First-principles data

According to LDA, the Sc-Zn-Ga compound ScZnGa₂ (P4/mmm) has a bulk elastic modulus of 100 GPa.